Simulation summary

With DFT-r2SCAN, we obtain for O9P3Y [#11] an Y 4d PDOS per atom integrated over occupied states of 1.1, a DOS-weighted average of E − E_VBM over occupied Y 4d states of -3.18 eV, a P 3p PDOS per atom integrated over occupied states of 1.1, a DOS-weighted average of E − E_VBM over occupied P 3p states of -5.43 eV, an O 2p PDOS per atom integrated over occupied states of 5.0 and a DOS-weighted average of E − E_VBM over occupied O 2p states of -2.60 eV.